At the HSE06 level, Mo on Ge's site in diamond-cubic Ge in Fd-3m (at the measured lattice, charge 0, spin 1, about Td symmetry, nucleus: Ge with 4 Ge at 2.45 Å, 4.03 Å from the atom with the most spin, mean of 12 alike) (remark: the isotropic part lacks core polarization) shows a germanium-73 hyperfine tensor eigenvalue closest to zero of -5.43 MHz, a ⁷³Ge A-tensor principal component (second largest in magnitude) of -5.44 MHz and a largest-magnitude principal value of the ⁷³Ge hyperfine tensor of -6.26 MHz.